Si-doped SnO2 (P42/mnm, 4.17% of Sn sites substituted, 1.1×10²¹ cm⁻³), periodic array of neutral dopants, at the undoped r2SCAN lattice, site symmetry mmm by r²SCAN (remark: not checked against measurements) → ⟨d_NN⟩ around Si 1.858 Å, shortest nearest-neighbour bond length at the silicon atom 1.847 Å, longest bond length around Si 1.881 Å, off-centre displacement of silicon 0.00 Å, average distance from the original host atom to its nearest neighbors before substitution 2.064 Å
Si-doped InGaZnO4 (R3m, 4% of In sites, 4.9×10²⁰ cm⁻³), crystal with Ga and Zn in separate layers, periodic array of neutral dopants, at the undoped r2SCAN lattice, site symmetry 3m by r²SCAN (remark: not checked against measurements) → ⟨d_NN⟩ around Si 1.863 Å, shortest nearest-neighbour bond length at the silicon atom 1.851 Å, longest bond length around Si 1.874 Å, off-centre displacement of silicon 0.01 Å, average distance from the original host atom to its nearest neighbors before substitution 2.188 Å
Si-doped InAs (F-43m, 5.6×10²⁰ cm⁻³, 3.12% of In sites substituted), periodic array of neutral dopants, at the undoped r2SCAN+rVV10 lattice, site symmetry -43m by r²SCAN (remark: not checked against measurements) → ⟨d_NN⟩ around Si 2.418 Å, off-centre displacement of silicon 0.00 Å, average distance from the original host atom to its nearest neighbors before substitution 2.634 Å
Si-doped GaAs (F-43m, 3.4×10²⁰ cm⁻³, 1.56% of Ga sites substituted), periodic array of neutral dopants, at the undoped r2SCAN lattice, site symmetry -43m by r²SCAN (remark: not checked against measurements) → ⟨d_NN⟩ around Si 2.400 Å, off-centre displacement of silicon 0.00 Å, average distance from the original host atom to its nearest neighbors before substitution 2.454 Å
Si-doped InAs (F-43m, 2.8×10²⁰ cm⁻³, 1.56% of As sites substituted), periodic array of neutral dopants, at the undoped r2SCAN+rVV10 lattice, site symmetry -43m by r²SCAN (remark: not checked against measurements) → ⟨d_NN⟩ around Si 2.552 Å, off-centre displacement of silicon 0.00 Å, average distance from the original host atom to its nearest neighbors before substitution 2.634 Å